DFT results

ωB97X-D3(BJ) predicts that gaseous Zr(OH)2⁻ (doublet, anion of: dihydroxozirconium) has a zero-point energy of 0.651 eV and a highest harmonic frequency of 4046 cm⁻¹.
LAK + Boltzmann transport with a constant relaxation time gives Mo₂SbS₂ in P2₁/m (structure optimized with r2SCAN, axes chosen so that c > a > b) (remark: the same calculation in r2SCAN missed its lab check on Hall coefficients for a constant mean free path; so anisotropic that a polycrystal's value can lie far from the mean) an orientationally averaged weak-field ordinary Hall coefficient at 295 K of 2.18 ×10⁻¹⁰ m³/C.
B3LYP-D4/C-PCM gives Si-O bond breaking by HF(aq) in a cluster model of HSQ (SiH₃-OSiH₃) (explicit solvation by 3 further H2O, 1 mol dm⁻³ etchant, by an associative mechanism) (remark: this method missed its lab check) a Gibbs free energy increase at 25 °C between the two points that define the ωB97M-V barrier of 61.9 kJ/mol.
rev-vdW-DF2 on r2SCAN+rVV10 geometries predicts that the reaction Si-O + HCl → Si-Cl + H-O of one molecule with one Si-O bond in amorphous Si₂N₂O network (attack at the Si of one SiO3N1 unit, 1.6 Å bond taken as typical, leaving O shared by 2 Si with a bridging angle of 145°) (remark: the same calculation in r2SCAN+rVV10 missed its lab check on reaction energies; a learned potential made the glass; other bonds change too; the attacked bond doesn't fully break) has an energy of reaction from the separated gas molecule and glass, negative when energetically favored of 1.58 eV.
r2SCAN gives a Zn atom (bonded to 4 O; 3.39 Å from the defect) at interstitial H (charge +1; as a hydroxyl; nearest metals Ga at 2.3 Å, Zn at 2.6 Å, In at 2.6 Å, Zn at 3.1 Å and Zn at 3.4 Å) in amorphous InGaZnO4 of low density (5.24 g/cm³) (remark: not checked against measurements; a learned potential made the glass; without the cell's charged background, about 0.2 eV higher per unit of positive charge; with the core hole its sign may differ) an initial-state ΔBE(Zn 1s) vs. the Zn mean in the defect-free film of -0.05 eV and a Zn 1s BE shift (initial state only, same atom, defective minus pristine) of 0.13 eV.
rev-vdW-DF2//r2SCAN+rVV10 predicts that the etch step *AlF + HF(g) → *AlF-F + H (on 1 N) (HF splitting its H-F bond) on F/H-terminated AlN(101̄0) (one F per surface Al, one H per surface N) (0.93 nm² slab model) (remark: not checked against measurements; a higher saddle may lie on the way; the saddle covers only a later part of the step) has an E_act (adsorbed reactants → TS) of 1.64 eV and a saddle-point energy relative to the separated-reactant asymptote of 1.18 eV.
r2SCAN+rVV10 gives the reaction Si2H6(g) + H* → SiH3* + SiH4(g) (exchange with a surface group; the molecule's Si atom gives one of its own H atoms to the leaving group, and takes the surface's) at a surface Si atom that is rebonded to a step on hydrogen-terminated Si(001)-2×1 surface with SB steps in the rebonded configuration (lateral cell area of 4.73 nm²) (remark: not checked against measurements) a ΔE_ads before reaction (negative if bound) of -0.37 eV, a reaction energy from separated reactants to separated products of -0.28 eV, a product-complex energy relative to the separated reactants (products adsorbed, not yet desorbed) of -0.49 eV and a desorption energy E_des (gaseous product) of 0.21 eV.
r2SCAN-D4/SMD//B3LYP-D4 with 12 explicit outer waters predicts that the ligand-exchange equilibrium [Zn(H₂O)₆]²⁺ + C₂H₆O₂ ⇌ [Zn(C₂H₆O₂)(H₂O)₄]²⁺ + 2 H₂O in water (ligand, in any protonation state: ethylene glycol) (remark: the same calculation in ωB97M-V/SMD missed its lab check; the method's mean absolute error on like measurements is 1.9 log units) has a log10 of the stability constant at 25 °C of 1.6.